Relaxed structures from a DFT study of Al(CH3CH(CH2)CH3)3 adsorbed on Al/Sc-terminated Al3Sc(111) precovered with 5.4 I per nm²

They can include metastable forms and reference structures, such as a clean host or a free molecule. Learned potentials proposed many of the starting structures, and made any amorphous part.

A slab (Al85C12H27I11Sc28), relaxed in rev-vdW-DF2 with the first 56 atoms held:
163
Lattice="15.3199 0 0 -7.66 13.2674 0 0 0 27.5" pbc="T T F"
Sc 0 0 6
Al 7.66 0 6
Al 2.736 0.948 6
Al 10.396 0.948 6
Sc 5.471 1.895 6
Al 13.131 1.895 6
Al 0.547 2.843 6
Al 8.207 2.843 6
Al 3.283 3.791 6
Sc 10.943 3.791 6
Al -1.641 4.738 6
Al 6.019 4.738 6
Sc 1.094 5.686 6
Al 8.754 5.686 6
Al -3.83 6.634 6
Al 3.83 6.634 6
Al -1.094 7.581 6
Sc 6.566 7.581 6
Al 1.641 8.529 6
Al 9.301 8.529 6
Sc -3.283 9.477 6
Al 4.377 9.477 6
Al -0.547 10.424 6
Al 7.113 10.424 6
Al -5.471 11.372 6
Sc 2.189 11.372 6
Al -2.736 12.32 6
Al 4.924 12.32 6
Al 6.019 0.316 8.364
Al 13.678 0.316 8.364
Al 1.094 1.264 8.364
Sc 8.754 1.264 8.364
Al 3.83 2.211 8.364
Al 11.49 2.211 8.364
Sc -1.094 3.159 8.364
Al 6.566 3.159 8.364
Al 1.641 4.107 8.364
Al 9.301 4.107 8.364
Sc 4.377 5.054 8.364
Al 12.037 5.054 8.364
Al -0.547 6.002 8.364
Al 7.113 6.002 8.364
Al 2.189 6.95 8.364
Sc 9.848 6.95 8.364
Al -2.736 7.897 8.364
Al 4.924 7.897 8.364
Sc 0 8.845 8.364
Al 7.66 8.845 8.364
Al -4.924 9.793 8.364
Al 2.736 9.793 8.364
Al -2.189 10.74 8.364
Sc 5.471 10.74 8.364
Al 0.547 11.688 8.364
Al 8.207 11.688 8.364
Sc -4.377 12.636 8.364
Al 3.283 12.636 8.364
Al 4.392 0.636 10.691
Sc 12.065 0.618 10.726
Al -0.536 1.58 10.737
Al 7.13 1.587 10.683
Al 4.943 3.49 10.702
Al 0.015 4.432 10.682
Al 5.501 6.312 10.713
Al 8.249 7.248 10.709
Al 0.556 7.272 10.691
Al -4.351 8.209 10.736
Al 6.032 9.16 10.717
Sc 2.192 2.526 10.794
Al 9.877 2.504 10.806
Al 12.598 3.487 10.806
Sc 7.672 4.4 10.787
Al 2.805 5.363 10.751
Al 10.405 5.359 10.768
Sc -2.174 6.318 10.815
Sc 3.281 8.203 10.808
Al -1.641 9.162 10.77
Al 1.09 10.118 10.764
Sc 8.759 10.078 10.786
Al 3.792 11.04 10.773
Al -3.837 11.068 10.84
Sc -1.085 12.027 10.767
Al 6.587 12.013 10.777
Al -6.037 12.954 10.768
Al 1.661 12.971 10.812
Al 13.154 1.947 13.048
Sc 1.149 5.69 13.023
Sc 6.607 7.594 13.037
Al 2.819 0.892 13.129
Sc 5.493 1.928 13.063
Al 0.483 2.911 13.111
Al 3.372 3.804 13.054
Al 5.992 4.815 13.136
Al 8.743 5.729 13.148
Al 11.396 6.658 13.072
Al 9.364 8.431 13.104
Al 1.538 8.512 13.065
Al -0.564 10.383 13.07
Al 7.073 10.478 13.131
Al 4.884 12.256 13.102
Al -2.751 12.399 13.117
Sc 15.282 0.04 13.24
Al 7.672 0.11 13.16
Al 10.407 0.948 13.152
Al 8.223 2.76 13.156
Al -1.515 4.73 13.208
Al 3.965 6.633 13.194
Al -0.986 7.568 13.207
Al 4.464 9.48 13.151
Al -5.539 11.425 13.153
Sc 10.976 3.808 13.279
Sc -3.276 9.471 13.264
Sc 2.153 11.353 13.287
I 1.415 1.449 15.492
I 9.015 4.214 15.531
I 2.481 5.639 15.534
I 7.559 8.788 15.517
I 0.179 11.907 15.518
I 3.233 9.727 15.589
I -4.361 11.012 15.587
I 5.73 13.014 15.576
I 12.795 4.07 15.657
I -2.02 8.071 15.657
I 5.314 2.442 15.837
H 6.122 5.328 16.708
H 8.329 1.376 16.996
H 10.782 1.474 17.017
H 5.136 6.696 17.284
H 4.271 0.122 17.577
C 5.915 5.973 17.577
H 6.836 6.541 17.797
C 10.766 1.337 18.111
C 8.231 1.361 18.099
H 10.792 0.252 18.309
H 8.185 0.287 18.368
H 11.688 1.78 18.524
H 9.531 3.046 18.499
H -1.338 12.327 18.534
Al 6.513 2.267 18.57
H 4.571 4.616 18.555
H -2.704 11.185 18.557
C 4.358 0.022 18.677
C 9.505 1.96 18.72
C 5.502 5.164 18.808
H -5.078 12.001 18.798
H 2.239 0.476 18.963
H 7.598 4.614 19.009
C -2.333 12.14 18.965
C 4.873 1.355 19.245
H 4.069 2.115 19.171
C 6.609 4.156 19.194
C -4.698 12.95 19.213
H 4.373 6.831 19.678
C 5.164 6.117 19.96
H -2.205 12.009 20.054
C 9.503 1.799 20.243
H 5.035 1.231 20.338
H 6.575 4.005 20.295
H 6.056 6.696 20.252
H -4.677 12.852 20.311
H 9.458 0.731 20.514
H 10.41 2.225 20.699
H 8.635 2.298 20.703
H 4.821 5.561 20.846

A slab (Al85C12H27I11Sc28), relaxed in rev-vdW-DF2 with the first 56 atoms held:
163
Lattice="15.3199 0 0 -7.66 13.2674 0 0 0 27.5" pbc="T T F"
Sc 0 0 6
Al 7.66 0 6
Al 2.736 0.948 6
Al 10.396 0.948 6
Sc 5.471 1.895 6
Al 13.131 1.895 6
Al 0.547 2.843 6
Al 8.207 2.843 6
Al 3.283 3.791 6
Sc 10.943 3.791 6
Al -1.641 4.738 6
Al 6.019 4.738 6
Sc 1.094 5.686 6
Al 8.754 5.686 6
Al -3.83 6.634 6
Al 3.83 6.634 6
Al -1.094 7.581 6
Sc 6.566 7.581 6
Al 1.641 8.529 6
Al 9.301 8.529 6
Sc -3.283 9.477 6
Al 4.377 9.477 6
Al -0.547 10.424 6
Al 7.113 10.424 6
Al -5.471 11.372 6
Sc 2.189 11.372 6
Al -2.736 12.32 6
Al 4.924 12.32 6
Al 6.019 0.316 8.364
Al 13.678 0.316 8.364
Al 1.094 1.264 8.364
Sc 8.754 1.264 8.364
Al 3.83 2.211 8.364
Al 11.49 2.211 8.364
Sc -1.094 3.159 8.364
Al 6.566 3.159 8.364
Al 1.641 4.107 8.364
Al 9.301 4.107 8.364
Sc 4.377 5.054 8.364
Al 12.037 5.054 8.364
Al -0.547 6.002 8.364
Al 7.113 6.002 8.364
Al 2.189 6.95 8.364
Sc 9.848 6.95 8.364
Al -2.736 7.897 8.364
Al 4.924 7.897 8.364
Sc 0 8.845 8.364
Al 7.66 8.845 8.364
Al -4.924 9.793 8.364
Al 2.736 9.793 8.364
Al -2.189 10.74 8.364
Sc 5.471 10.74 8.364
Al 0.547 11.688 8.364
Al 8.207 11.688 8.364
Sc -4.377 12.636 8.364
Al 3.283 12.636 8.364
Al 4.394 0.647 10.701
Al -0.547 1.587 10.69
Al 7.135 1.583 10.71
Al 9.855 2.531 10.744
Al 4.946 3.492 10.72
Al 0.016 4.438 10.665
Al 10.4 5.377 10.747
Al 5.49 6.313 10.733
Al 0.563 7.26 10.69
Al 8.231 7.263 10.708
Al -4.363 8.207 10.742
Al 6.023 9.188 10.745
Al 6.58 12.019 10.713
Al -5.994 12.96 10.725
Sc 12.031 0.625 10.78
Sc 2.192 2.535 10.821
Al 12.61 3.474 10.819
Sc 7.671 4.41 10.798
Al 2.814 5.361 10.761
Sc -2.173 6.324 10.796
Sc 3.278 8.219 10.768
Al -1.649 9.162 10.765
Al 1.103 10.126 10.812
Sc 8.747 10.1 10.814
Al -3.836 11.055 10.819
Al 3.811 11.064 10.816
Sc -1.085 12.017 10.771
Al 1.651 12.95 10.821
Sc 0.015 0.044 13.035
Al 0.417 2.894 13.029
Sc 1.132 5.661 13.021
Al 10.329 1.008 13.121
Sc 5.481 1.911 13.103
Al 13.174 1.873 13.116
Al 11.418 6.623 13.09
Al 3.94 6.65 13.1
Sc 6.604 7.61 13.072
Al 9.359 8.409 13.059
Al 1.577 8.467 13.14
Al 4.454 9.492 13.107
Al -0.555 10.353 13.091
Al -2.774 12.371 13.075
Al 7.66 0.086 13.171
Al 2.816 0.899 13.15
Al 8.19 2.779 13.187
Al 3.382 3.791 13.169
Sc 10.933 3.809 13.185
Al -1.55 4.747 13.151
Al 5.972 4.794 13.182
Al 8.736 5.744 13.17
Al -0.978 7.57 13.203
Al -5.507 11.434 13.162
Al 5.032 12.29 13.191
Sc -3.283 9.452 13.258
Al 7.097 10.533 13.259
Sc 2.194 11.358 13.372
I 1.065 1.102 15.505
I 12.808 3.548 15.518
I 9.08 4.281 15.548
I 2.219 4.94 15.543
I 2.918 9.242 15.546
I 0.004 11.723 15.531
I 3.621 12.974 15.55
I -2.243 7.773 15.625
I 7.243 8.908 15.602
I -4.435 10.858 15.595
I 5.213 1.835 15.904
H 6.092 4.733 16.48
H 5.034 6.153 16.686
H 8.595 1.717 17.135
C 5.739 5.483 17.206
H 6.611 6.087 17.513
H -2.653 12.57 17.732
H 11.046 2.096 17.751
H 4.247 4.209 18.076
C 8.348 1.512 18.195
H 8.484 0.419 18.319
C 5.098 4.825 18.429
Al 6.457 2.032 18.588
C 10.802 1.867 18.8
H 3.796 6.546 18.822
C -2.677 12.583 18.841
H 9.243 3.33 18.948
H -4.084 10.898 18.941
H -4.862 12.502 18.862
H 10.964 0.787 18.954
H -1.575 10.697 18.974
H -0.536 12.143 19.014
H 4.117 1.282 19.15
C 9.349 2.24 19.113
C 6.11 3.919 19.16
C 5.09 0.775 19.314
H 7.061 4.475 19.269
C -1.504 11.735 19.339
C -4.004 11.947 19.273
H 11.513 2.412 19.442
C 4.524 5.908 19.351
H 5.332 6.558 19.73
H 5.749 3.766 20.198
H 4.018 5.463 20.221
H 5.218 0.778 20.418
H -1.496 11.701 20.442
H -4.094 11.959 20.372
C 9.039 1.961 20.588
H 9.091 0.879 20.794
H 8.029 2.304 20.869
H 9.751 2.467 21.257
